Computed values

## substitutional Cu on Si sites at the MoSi$_{2}$(110)/TiN(111) interface (tetragonal MoSi$_{2}$, Ti-terminated TiN), 1 solute per 0.71 nm², 4:9 surface unit cell match, twist angle 0.1°, TiN strain 0.9% and 0.6%
r2SCAN results
remark: not checked against measurements; an idealized interface, with no sites tried inside the TiN; the conductor would break within itself first
free-surface segregation energy from a substitutional site in bulk MoSi2 (negative if bound) (solute on the MoSi2 fracture surface): -0.93 eV

## Cu substituting for Si at the coincidence interface of tetragonal MoSi2(110) with Si-terminated 3C-SiC(111), one solute atom per 0.71 nm², matched at 4:9 surface cells, rotated by 0.1°, SiC strained by -2% and -2.3%
r2SCAN results
remark: not checked against measurements; an idealized interface, with no sites tried inside the SiC; includes a transfer of charge that parted faces wouldn't have
free-surface segregation energy from a substitutional site in bulk MoSi2 (negative if bound) (solute on the SiC fracture surface): 0.16 eV